formula, system, method, shortest bond from adsorbate C to surface Rh [Å], shortest bond from adsorbate O to surface Rh [Å], longest Rh-C bond length within the adsorbate [Å], longest C-C bond length within the adsorbate [Å], longest Rh-O bond length within the adsorbate [Å], longest C-O bond length within the adsorbate [Å]
Rh(C₂H₄)₂(acac)* on Rh(111) with 7.6 pre-adsorbed CO* per nm², "1.57 nm² cell, acac: acetylacetonate", rev-vdW-DF2, 2.17, 2.06, 2.16, 1.51, 2.11, 1.40